DFT results

formula, system, functional, remark, (φ_n^top − φ_n^bottom)/e at zero displacement field [V]
"shorted FeCAP made of (001)-oriented Pca21 Hf0.5Zr0.5O2 and (111)-oriented, titanium-terminated TiN electrodes", "8 cation planes thick, ordered alloy, rock-salt TiN strained to fit the film, abrupt single-domain model, polarization counted from cubic fluorite, with Y in place of all the outermost cations and 1/2 O removed for each outermost cation at its top interface", r²SCAN+rVV10, "not checked against measurements; such voltages were far off in lab checks, mostly with the wrong sign", 0.71
a shorted capacitor of polar (Pca21) Hf0.5Zr0.5O2 (001) between O-ended IrO2(100) electrodes, "8 cation planes thick, ordered alloy, rutile IrO2 strained to fit the film, abrupt single-domain model, polarization counted from cubic fluorite, with 1 O added for each outermost cation at its top interface", LDA on r²SCAN+rVV10 geometries, "not checked against measurements; carriers spilled into the film in r2SCAN+rVV10, so barriers and fields reflect a pinned band edge, not the interface; such voltages were far off in lab checks, mostly with the wrong sign", 1.73
ferroelectric Pca2_1 Hf0.5Zr0.5O2(001) film sandwiched between W(110) electrodes under short-circuit conditions, "8 cation planes thick, ordered alloy, bcc W strained to fit the film, abrupt single-domain model, polarization counted from cubic fluorite, with Nb in place of all the outermost cations and 1/2 O added for each outermost cation at its top interface", r²SCAN+rVV10, "not checked against measurements; such voltages were far off in lab checks, mostly with the wrong sign", -0.10